formula  space group  case  functional  remark  result
bare C54-TiSi2(001)  -  C atom (bonded to 3 H and Si; one of 3 alike) of intact adsorbed SiHMe3, coverage 0.64 per nm²  r²SCAN ΔSCF on r²SCAN+rVV10 geometries  not checked against measurements; the thin slab distorts; the surface is metastable, as it has a lower form; at best metastable, as a reacted form is lower  initial-state part of the C 1s shift (relative to C bonded to 3 H and Si in gaseous SiHMe3, after adding the adsorbate-free surface's work function) 0.62 eV
clean Si(100)-p(2×2) with buckled dimers  -  C atom (bonded to H, N and C; one of 2 alike) of intact adsorbed pyridine, coverage 0.85 per nm²  r²SCAN ΔSCF on r²SCAN+rVV10 geometries  not checked against measurements  initial-state part of the C 1s shift (relative to C bonded to H, N and C in gaseous pyridine) 2.24 eV
corundum (Al2O3)  -  C–C defect pair (CO–CO), charge -2, atom: C with 4 Al at 1.86 to 2.20 Å and 1 C at 1.90 Å, part of the defect  r²SCAN ΔSCF  such values missed their lab check  initial-state contribution to the C 1s core-level shift relative to substitutional C on the Al site in charge state +1 -11.38 eV
beta-Ga2O3  C2/m  N–C defect pair (NO–CO), charge +3, on the O site with 3 Ga at 1.84 to 1.94 Å, atom: C with 1 N at 1.29 Å, 1 O at 1.38 Å and 1 Ga at 2.05 Å, part of the defect  r²SCAN ΔSCF  such values missed their lab check  C 1s BE shift due to initial-state effects, relative to the C_i defect at q = +4 -3.42 eV
Ru(0001)-p(2×2)-O (θ = 1/4, hcp sites)  -  C atom (in C6H14NSi; bonded to 3 H and C; one of 4 alike) of reacted SiH3(NiPr2) (split into C6H14NSi (on O and Ru) and 3 × H (on Ru)), coverage 0.99 per nm²  r²SCAN ΔSCF on r²SCAN+rVV10 geometries  not checked against measurements; other products may be lower  initial-state contribution to the C 1s core-level shift relative to C bonded to 3 H and C in gas-phase SiH3(NiPr2) (work function of the adsorbate-free surface added) 0.75 eV
Ir(111)-(2×2) with 0.25 ML of O in fcc sites  -  C atom (bonded to H, 2 C and Ru; one of 7 alike) of intact adsorbed Ru(EtCp)2, coverage 0.98 per nm²  r²SCAN ΔSCF on r²SCAN+rVV10 geometries  not checked against measurements; partly dissociated, with a bond stretched by over 18%  initial-state part of the C 1s shift (relative to C bonded to H, 2 C and Ru in gaseous Ru(EtCp)2, 1.43, 1.43 and 2.18 Å from its heavy neighbours, after adding the adsorbate-free surface's work function) 2.22 eV
dried amorphous SiO2 surface with strained, exposed Si and a free OH density of 1.4 nm⁻²  -  C atom (bonded to H, O and C) of intact adsorbed butanal, coverage 0.69 per nm²  r²SCAN ΔSCF on r²SCAN+rVV10 geometries  not checked against measurements; one small patch, and a learned potential made the glass; the surface is metastable, as it has a lower form; at best metastable, as a reacted form is lower  initial-state part of the C 1s shift (relative to C bonded to H, O and C in gaseous butanal) 2.88 eV
surface-hydroxylated m-ZrO2(-111) (4.5 OH_br/nm²)  -  C atom (in CHO2; bonded to H and 2 O) of reacted HCOOH (split into CHO2 (on Zr) and H (on O)), coverage 0.75 per nm²  r²SCAN ΔSCF on r²SCAN+rVV10 geometries  not checked against measurements; other products may be lower  initial-state part of the C 1s shift (relative to C bonded to H and 2 O in gaseous HCOOH) 0.12 eV
bare Rh(111) surface  -  C atom (bonded to H, 2 C and Mg; one of 5 alike) of intact adsorbed MgCp2, coverage 1.01 per nm²  r²SCAN ΔSCF on r²SCAN+rVV10 geometries  not checked against measurements; partly dissociated, with a bond stretched by over 18%; at best metastable, as a reacted form is lower  initial-state part of the C 1s shift (relative to C bonded to H, 2 C and Mg in gaseous MgCp2, after adding the adsorbate-free surface's work function) 1.69 eV
adsorbate-free (111) surface of CoSi2 with Si/Co/Si as its top three atomic layers  -  C atom (bonded to N and 3 C; C-N 1.49 Å, C-C 1.53 Å) of intact adsorbed SiH2(NHtBu)2, coverage 0.91 per nm²  r²SCAN ΔSCF on r²SCAN+rVV10 geometries  not checked against measurements; at best metastable, as a reacted form is lower  initial-state part of the C 1s shift (relative to C bonded to N and 3 C in gaseous SiH2(NHtBu)2, after adding the adsorbate-free surface's work function) 1.44 eV
SiO2/4H-SiC stack with (0001) and (000-1) interfaces (model 3)  -  C atom (bonded to 4 Si at 1.90 to 1.96 Å; 1.9 Å from the defect's centre; 1.2 Å into the 4H-SiC from the interface at the Si face (0001) of 4H-SiC) at a Si dangling bond (backed by three C) (charge 0; spin moment 1 μB; 0.7 Å into the 4H-SiC from the interface at the Si face (0001) of 4H-SiC) in a stack  PBEsol ΔSCF on HSE06 geometries  atoms' shifts narrowly missed their lab check; one small model of the interface  ΔE_B^initial(C 1s) vs. the same atom without the defect 0.12 eV; screening part of the defect-induced C 1s core-level shift (same atom, with vs. without the defect) -0.08 eV
(110) surface of molybdenum with a 2×1 superstructure of oxygen in threefold hollows at half-monolayer coverage  -  C atom (bonded to 2 H and 2 C; one of 2 alike) of intact adsorbed BuNH2, coverage 0.89 per nm²  r²SCAN ΔSCF on r²SCAN+rVV10 geometries  not checked against measurements  initial-state part of the C 1s shift (relative to C bonded to 2 H and 2 C in gaseous BuNH2, 1.52 and 1.52 Å from its heavy neighbours, after adding the adsorbate-free surface's work function) 1.12 eV
β-Si3N4(0001) with 6.0 NH2 and 6.0 NH per nm²  -  C atom (in CO; bonded to O, and to N and Si of the surface) of reacted CO (turned into CH2NO (with NH2 from the slab, on Si)), coverage 0.67 per nm²  r²SCAN ΔSCF on r²SCAN+rVV10 geometries  not checked against measurements; other products may be lower  ΔBE_initial(C 1s) vs. C bonded to O in CO(g) -1.58 eV
clean NiAl(110) surface  -  C atom (bonded to 3 H and N; one of 3 alike) of intact adsorbed NMe3, coverage 1.08 per nm²  r²SCAN ΔSCF on r²SCAN+rVV10 geometries  not checked against measurements  initial-state part of the C 1s shift (relative to C bonded to 3 H and N in gaseous NMe3, after adding the adsorbate-free surface's work function) 1.70 eV
bare TiN(100)  -  C atom (bonded to H, N and 2 C; one of 2 alike) of intact adsorbed SiH3(NiPr2), coverage 0.86 per nm²  r²SCAN ΔSCF on r²SCAN+rVV10 geometries  not checked against measurements  initial-state part of the C 1s shift (relative to C bonded to H, N and 2 C in gaseous SiH3(NiPr2), after adding the adsorbate-free surface's work function) -0.26 eV
clean hexagonal La2O3(0001)  -  C atom (in C2H3O2; bonded to 3 H and C) of reacted acetic acid (split into C2H3O2 (on La) and H (on O)), coverage 0.83 per nm²  r²SCAN ΔSCF on r²SCAN+rVV10 geometries  not checked against measurements; other products may be lower  initial-state C 1s binding energy shift with respect to C bound to 3 H and another C in gaseous AcOH -0.12 eV
clean GaAs(110) surface  -  C atom (bonded to H and 2 C; one of 3 alike) of intact adsorbed pyridine, coverage 0.74 per nm²  r²SCAN ΔSCF on r²SCAN+rVV10 geometries  not checked against measurements  initial-state part of the C 1s shift (relative to C bonded to H and 2 C in gaseous pyridine, 1.39 and 1.39 Å from its heavy neighbours) 1.48 eV
bare Cu(111) surface  -  C atom (in C5CrO5; bonded to O and Cr) of reacted Cr(CO)6 (split into C5CrO5 (on Cu) and CO (on Cu)), coverage 1.14 per nm²  r²SCAN ΔSCF on r²SCAN+rVV10 geometries  not checked against measurements; other products may be lower  initial-state part of the C 1s shift (relative to C bonded to O and Cr in gaseous Cr(CO)6, after adding the adsorbate-free surface's work function) -0.26 eV
bare monoclinic HfO2(-111)  -  C atom (in CHO2; bonded to H and 2 O) of reacted HCOOH (split into CHO2 (on Hf) and H (on O)), coverage 0.76 per nm²  r²SCAN ΔSCF on r²SCAN+rVV10 geometries  not checked against measurements; other products may be lower  initial-state part of the C 1s shift (relative to C bonded to H and 2 O in gaseous HCOOH) 0.62 eV